Simulation summary

CuAuTe2 [P3m1] was studied in r²SCAN, where its density of states within about 0.2 eV of the Fermi level equals 0.671 states/eV per atom, its mean Fermi velocity equals 5.577 10⁵ m/s, its Drude plasma energy (mean over directions) equals 4.687 eV, its Drude plasma energy (in the basal plane) equals 4.903 eV, its Drude plasma energy (along c) equals 4.223 eV and its resistivity times mean free path, ρλ (mean over directions) equals 13.38 10⁻¹⁶ Ω m².